Q: What does OFR2 give for hexagonal YPdSi [P63/mmc]?
A: The DOS within ~0.2 eV of E_F is 0.862 states/eV per atom.

Task: estimate the HSE06 result for Mn3Al2Si [Cmmm] (on the lattice of Mn3Al2Ge).
Answer: net magnetization 1.59 Bohr magnetons per atom

Task: estimate the PBEsol+D3(BJ) result for SrCaAg2O4 [C2/m].
Answer: hole effective mass (harmonic mean over directions) 0.887 m₀

Q: What does evGW0@r2SCAN give for zinc-blende CdSe [F-43m] (ε_biax = +2.4% in the (110) plane)?
A: The computed E_gap is 1.42 eV.
Experimentally, unstrained CdSe (zincblende, F-43m) has a band gap of 1.7 eV (300 K).